Computed values

r2SCAN+rVV10 gives TlCa2PuBr8 [P2/m] a m$_{e}$* at 19° from [101] of 15 m₀.